Crystal & Case & Method & Remark & Result \\
\hline
O vacancy plus N close to the interface between Al2SiO5 and the (0001) face of GaN & depth 0.8 Å in a-Al2SiO5 from interface 1 with the Ga face (0001) of GaN & HSE06 hybrid DFT & one site in one model; a lower structure may be missing; not checked against measurements & reaction energy ΔE of passivation by atom exchange with N2 molecules, for a Fermi level in the middle of the GaN band gap (ΔE < 0 if exothermic) 1.85 eV; passivation energy using NH3, liberating 3/2 H2, negative when exothermic, with EF at gap centre of GaN 2.96 eV \\
near-interfacial V_O defect with one N atom added, a-SiO2 on a-InGaZnO4 & 0.3 Å deep in a-SiO2, measured from interface 1 & r2SCAN meta-GGA & one site in one model; a nearby site is lower; a lower state of another sort isn't counted; the passivant doesn't stay bonded at the defect; includes a wider rearrangement of the stack; an unsure charge correction; its depth differs with its charge; not checked against measurements & passivation reaction energy referenced to N2 molecules, with the Fermi level at mid-gap of amorphous InGaZnO4 (negative = exothermic) 1.02 eV \\